ordered ZnSe0.5Te0.5 in No. 160 / DFT-PBEsol / calculated VBM–CBM gap: 0.51 eV [measured: ZnSe0.5Te0.5 (alloy, F-43m): band gap = 2.3 eV]
ordered Bi2PTe2.5Se0.5 in No. 156, (10-10) plane strained biaxially by +2% / DFT (LDA) / calculated VBM–CBM gap: 0.00 eV